According to r2SCAN+rVV10, the reaction (O)2Ta(NMe2)3* + H2O → (O)2Ta(NMe2)2(OH)* + HNMe2 (co-reactant's ligand exchange; following O-H* + Ta(NMe2)5 → O-Ta(NMe2)4* + HNMe2 and then O-H* + O-Ta(NMe2)4* → (O)2Ta(NMe2)3* + HNMe2; the grafted Ta is bonded to two O of the surface) on amorphous SiO2 with 4.1 OH per nm² (1.45 nm² cell) (remark: not checked against measurements; one patch of a glass that a learned potential made) has an initial-state adsorption energy ΔE$_{ads}$ (negative if energetically favourable) of -0.85 eV, a reaction energy after byproduct desorption, relative to the separated reactants of -0.36 eV, an energy of the adsorbed products relative to the separated reactants, prior to desorption of -1.46 eV and a desorption energy of the gas-phase product of 1.09 eV. At the r2SCAN+rVV10 level, the etch step (*Ge)(*GeF)GeF2 + HF(g) → (*GeF)GeF3 + *GeH (HF breaking the Ge-Ge back bond; once the site has reacted with 1 F2) on F/Ge(110) at a coverage of one F on every top-layer Ge atom (simulation box with 1.36 nm² in-plane area) (remark: not checked against measurements) shows a binding energy of the reactant to the surface (negative if bound) of -0.47 eV, a reaction energy from separated reactants to product of -0.41 eV and a ΔE$_{rxn}$ (separated reactants → product, best site found) of -0.60 eV. According to HSE06-D3(BJ)//r2SCAN+rVV10 with a CCSD(T) cluster correction, the etch step Cl2(g) → Cl (on the site's neighbour Si) + Cl (on the site's own Si), with the surface's Si-Si parted (the first reaction of Cl2 near the Si-Si back bond of (*Si)(*SiH)2SiH) on H/Si(110) at a coverage of one H on every top-layer Si atom (simulation box with 1.25 nm² in-plane area) (remark: not checked against measurements) has a binding energy of the reactant to the surface (negative if bound) of -0.15 eV and a reaction energy from separated reactants to product of -2.60 eV. According to r2SCAN+rVV10, the etch step (*N)SiF3 + H2O(g) → *NH + SiF3(OH)(g) (H2O breaking the last Si-N back bond; once the site has reacted with 2 HF) on β-Si3N4(0001) with 6.0 F and 6.0 NH per nm² (1.50 nm² cell) (remark: not checked against measurements) has a binding energy of the reactant to the surface (negative if bound) of -0.49 eV, a reaction energy ΔE$_{r}$ (free reactants → free products) of -0.42 eV, a ΔE (separated reactants → adsorbed products) of -0.74 eV and a desorption energy of the gas-phase product of 0.32 eV.